La₂O₃ in non-crystalline form, one He atom, at one cell's lowest site, centred 0.63 Å from the nearest atom of the undisturbed glass, closest contact He to La 2.69 Å by rev-vdW-DF2 on r²SCAN+rVV10 geometries (remark: not checked against measurements; a learned potential made the glass; bonds of the glass change; counted from a lower form of the glass) -> E_sol (vs. free gas, < 0 if bound) 0.26 eV